At the r²SCAN level, the (010) surface plane of monoclinic lithium beryllium silicate (Pc) (top layer O, then LiBe, O and O) shows a specific surface energy of 0.85 J/m2. According to r²SCAN+rVV10, the (101) surface of Tm(NO3)3 (P21/c) (ending in O (out of NO3) over O (out of NO), half a plane of O, N (out of NO), TmO, NO2 (out of NO3) and NO2) has a specific surface energy of 0.32 J/m2. At the r²SCAN level, the (10-1) surface of alpha-LaS2 (P21/c) (ending in La over S) shows a specific surface energy of 0.80 J/m2. According to r²SCAN, the (11-20) surface of Ba2LaRuO6 (R-3) (ending in half a plane of O over O) has a specific surface energy of 0.97 J/m2. According to r²SCAN+rVV10, the (10-1) surface plane of monoclinic BiTeS (C2/m) (top layer half a layer of S, then Bi) has a specific surface energy of 0.40 J/m2. According to r²SCAN, the (101) surface plane of tetragonal strontium zinc germanide (SrZn2Ge2) (I4/mmm) (top layer half a layer of Sr, then Zn) has a specific surface energy of 0.83 J/m2. At the r²SCAN level, the (110) surface plane of tetragonal hafnium niobium carbide (Hf4NbC4) (I4/m) (top layer half a layer of Nb, then HfC) shows a specific surface energy of 2.71 J/m2. At the r²SCAN level, the (010) surface of Ba2Cu3P4 (Ibam) (ending in half a plane of Cu over Ba) shows a specific surface energy of 0.61 J/m2. According to r²SCAN, the (111) surface plane of triclinic silver palladium fluoride (AgPdF6) (P-1) (top layer 0.5 F (out of AgPdF2), then half a layer of F, half a layer of AgPdF2, half a layer of F, 2 F, AgPdF1.5 (out of AgPdF2) and 2 F) has a specific surface energy of 0.45 J/m2. At the r²SCAN+rVV10 level, the (100) surface plane of monoclinic Ag2HgGeTe2Se2 (C2) (top layer Ag, then Te) shows a specific surface energy of 0.33 J/m2. At the r²SCAN+rVV10 level, the (31-1) surface plane of monoclinic barium strontium calcium selenide (BaSrCa2Se4) (P2/m) (top layer BaSrCa2Se4, then BaSrCa2Se4) shows a specific surface energy of 0.88 J/m2. At the r²SCAN level, the (011) surface plane of orthorhombic CsNa2BO3 (Pmmn) (top layer CsNa, then O) shows a specific surface energy of 0.40 J/m2. At the r²SCAN+rVV10 level, the (100) surface of SnGeO3 (P21/c) (ending in O over Ge) shows a specific surface energy of 0.10 J/m2. At the r²SCAN level, the (0001) surface of Sr2LaMg9 (R-3m) (ending in half a plane of Mg over Sr) shows a specific surface energy of 0.69 J/m2. According to r²SCAN, the (001) surface of SrCu2S2 (Pnma) (ending in SrS over Cu) has a specific surface energy of 0.81 J/m2. According to r²SCAN, the (100) surface of barium monoferrite (BaFe2S4) (I4/m) (ending in S over S and BaFe2) has a specific surface energy of 0.24 J/m2. At the r²SCAN+rVV10 level, the (100) surface plane of rocksalt strontium selenide (top layer SrSe, then SrSe) shows a specific surface energy of 0.52 J/m2. According to r²SCAN+rVV10, the (001) surface plane of tetragonal indium gallium arsenide (In2GaAs3) (I-4m2) (top layer half a layer of Ga, then As) has a specific surface energy of 0.88 J/m2. At the r²SCAN level, the (010) surface plane of monoclinic Ag2GeS3 (Cc) (top layer Ag, then S) shows a specific surface energy of 0.43 J/m2. According to r²SCAN, the (001) surface plane of orthorhombic La3BO3N2 (Pnma) (top layer La, then O) has a specific surface energy of 1.34 J/m2. At the r²SCAN level, the (0001) surface of Sc2AsS (R-3m) (ending in half a plane of S over Sc) shows a specific surface energy of 1.31 J/m2. According to r²SCAN, the (001) surface plane of orthorhombic rhodium vanadate (Cmcm) (top layer half a layer of Rh, then O) has a specific surface energy of 1.34 J/m2. At the r²SCAN level, the (10-10) surface plane of hexagonal lanthanum beryllium aluminum sulfide (La3BeAlS7) (P6_3) (top layer half a layer of Al, then S) shows a specific surface energy of 0.70 J/m2. At the r²SCAN level, the (10-11) surface plane of hexagonal ScZn2 intermetallic (P6_3/mmc) (top layer half a layer of Zn, then ScZn) shows a specific surface energy of 1.53 J/m2.